Computed values

Task: estimate the LAK on r²SCAN geometries result for an O atom (neighbours Ga at 1.77 Å (which has 4 O), Ga at 1.90 Å (5 O), Ga at 1.97 Å (6 O); 2.58 Å from the defect) at interstitial H (charge -1; as H on metal; nearest metals Ga at 1.6 Å, Ga at 2.0 Å, Ga at 3.1 Å, Ga at 3.6 Å and Ga at 3.6 Å) in Ga2O3 in the amorphous phase (remark: such values missed their lab check; a learned potential made the glass; usually not the lowest form at this charge).
Answer: quadrupole coupling C_Q of ¹⁷O 4.73 MHz and field-gradient asymmetry η 0.68

Task: estimate the PBE0-D3(BJ)//ωB97X-D3(BJ) result for the product complex of the vapor-phase ligand redistribution PtF6 + TiCl4 → PtClF5 + TiCl3F (triplet state) (remark: not checked against measurements; strong spin-orbit coupling is left out).
Answer: enthalpy at 298 K relative to the separated reactants -208.8 kJ/mol

Task: estimate the r²SCAN result for Mg on Si's site next to vanadium (V, which isn't a vacancy) on Si's site in 4H-SiC (P63mc) (4H polytype, charge -2, C1 symmetry, local vibrational mode: the 3rd highest of 4, mostly of atoms other than the defect's Mg, in a phonon gap) (remark: its lab check passed, but had no case like this).
Answer: isotope shift of the harmonic wavenumber (²⁶Mg in place of ²⁴Mg at the defect's Mg) -1.7 cm-1

Q: What does r²SCAN+rVV10 give for the band of the bend of OH bonded to Si (mixed with the Si-O stretch of OH bonded to Si; motion of the slab's own bonds; the 2nd highest in wavenumber of 3 such; one mode per cell) at the reacting site after the step Hf-O-H* + ZnEt2 → Hf-O-ZnEt* + C2H6 (earlier: HfCl4 binds at O-H and loses Cl as HCl, then H2O replaces the grafted group's Cl with OH, releasing HCl (three times)) on α-cristobalite SiO2(101) with a single-silanol density of 4.9 nm⁻² (lateral cell size 1.6 nm²) (remark: the product may have lower forms)?
A: The share of the named motion in the band is 55 %.

Q: What does HSE06 on r²SCAN geometries give for a Zn atom (bonded to 5 O at 1.96 to 2.17 Å) in In-Ga-Zn oxide (amorphous, 1:2:1 metal atomic ratio) (quenched structure 8, no defects) (remark: such values missed their lab check; a learned potential made the glass)?
A: The quadrupole coupling C_Q of ⁶⁷Zn is -17.9 MHz.

Q: What does transition-state theory with Eckart tunneling on PBE0-D3(BJ)//ωB97X-D3(BJ) give for the gas-phase conversion of SiH2I2 to SiHI2OCH2CH3 via protonolysis by CH3CH2OH with release of H2 (remark: the same calculation in ωB97M-V missed its lab check on rates)?
A: The log10 of the rate constant in cm³ molecule⁻¹ s⁻¹ (100 °C, high-pressure limit) is -28.7, the log10 of the rate constant in cm³ molecule⁻¹ s⁻¹ (200 °C, high-pressure limit) is -26.0, the log10 of the rate constant in cm³ molecule⁻¹ s⁻¹ (300 °C, high-pressure limit) is -24.1 and the log10 of the rate constant in cm³ molecule⁻¹ s⁻¹ (400 °C, high-pressure limit) is -22.7.

Task: estimate the HSE06 on r²SCAN geometries result for an In atom (bonded to 5 O at 2.00 to 2.25 Å) in indium gallium oxide (amorphous, 3 In per 1 Ga) (quenched structure 5, no defects) (remark: such values missed their lab check, which had only other elements; a learned potential made the glass).
Answer: quadrupole coupling C_Q of ¹¹⁵In 339 MHz

Task: estimate the HISS result for a substitutional chlorine impurity (Cl_O) in amorphous In-Ga-Zn-O of composition In:Ga:Zn = 1:1:2 (at an O position whose bonds measured 1.97 and 2.07 Å to Zn and 2.13 and 2.29 Å to In before the defect was created) (remark: a learned potential made the glass; not checked against measurements; one site in one model).
Answer: Fermi level, counted upwards from the conduction band minimum, at which the ion takes two electrons and parts into a neutral O vacancy and a distant ion (charge +1) 0.16 eV

Q: What does r²SCAN+rVV10 give for the MeOH adsorbate on a clean GaSb(110) surface (not dissociated, surface concentration 0.63E14 cm-2)?
A: The net Bader charge on the adsorbate is 0.00 e and the vacuum level shift on adsorption is -0.41 eV.

Task: estimate the r²SCAN result for an O atom (of a hydroxyl; neighbours Zn at 1.93 Å (which has 4 O), In at 2.22 Å (7 O); H at 0.965 Å; 0.97 Å from the defect) at interstitial H (charge -1; as a hydroxyl; nearest metals Zn at 2.5 Å, In at 2.6 Å, Zn at 2.9 Å, In at 2.9 Å and Zn at 3.4 Å) in In-Ga-Zn oxide (amorphous, 1:1:4 metal atomic ratio) (remark: not checked against measurements; a learned potential made the glass; metals trap two of the electrons, and in HSE06 such forms are almost never as stable as charge +1; includes a lasting rearrangement of the glass; without the cell's charged background, about 0.2 eV higher per unit of positive charge; with the core hole its sign may differ).
Answer: initial-state O 1s binding-energy shift (relative to its element's mean in the defect-free film) 0.56 eV and initial-state O 1s binding-energy shift (relative to the same atom without the defect) -0.23 eV

Task: estimate the HSE06 ΔSCF result for an N atom (bonded to 1 Si at 1.68 Å and 3 Ga at 2.05 to 2.07 Å; bonded to the added Si; 1.4 Å into the GaN from the interface at the Ga face (0001) of GaN) at a Ga dangling bond (backed by three N) with Si in place of the Ga (charge +2; 1.3 Å into the GaN from the interface at the Ga face (0001) of GaN) in a stack of SiO2/GaN stack with interfaces on the polar GaN faces (remark: atoms' shifts narrowly missed their lab check; one small model of the interface).
Answer: core-level N 1s binding-energy shift (relative to the mean line inside the GaN without the defect) 1.52 eV

Q: What does TASK give for a (V_O + 2H) defect near the interface of Al2O3 with the GaN(0001) substrate (amorphous Al2O3 on GaN(0001) (Ga face), interface no. 1, 1.1 Å from the interface into the Al2O3) (remark: one site in one model; one charge is only metastable; the passivant doesn't stay bonded at the defect; the same calculation in HSE06 missed its lab check)?
A: The transition level above valence band of GaN (+3/+2) is -0.96 eV.

Task: estimate the r²SCAN result for Ca replacing Hf (Ca_Hf) in ordered Hf0.5Zr0.5O2 (P2_1, #4) (ordered phase of the alloy).
Answer: unpaired electrons (charge 0) 0.0, unpaired electrons (charge -1) 1 and unpaired electrons (charge -2) 0.0

Task: estimate the DD-RSH-CAM result for I on Te's site in Bi3SbTe6 (R-3m) (an ordered alloy, on the 3a site with 6 Bi neighbours at a mean 3.26 Å) (remark: a further charge may be stable; this method missed its lab check).
Answer: highest stable charge 1 e and lowest stable charge 0.00 e

Q: What does optB86b-vdW give for a bilayer of GaSe-type GaInS2 (S-In-Ga-S from the bottom) on HfSe2 sliding from AbC AccA to AbC BaaB stacking (stacking listed bottom to top, anions in uppercase, layers strained to a common in-plane lattice constant) (remark: not checked against measurements)?
A: The lattice constant is 3.726 Å, the change in the electrostatic potential step (vacuum above minus below) is -64.8 mV and the switchable 2D polarization (half the magnitude of the change in the vertical dipole per area) is 0.287 pC/m.

Q: What does r²SCAN+rVV10 give for the reaction Ni(OCH3)* + Cl* + CH3OH(g) → Ni(OCH3)2* + HCl(g) at the added Ni atom (originally bonded to 4 Cl) on NiCl2(10-14) carrying one additional NiCl2 formula unit (lateral cell area of 1.44 nm²) (remark: not checked against measurements)?
A: The reaction energy of the ligand's uptake is 0.30 eV.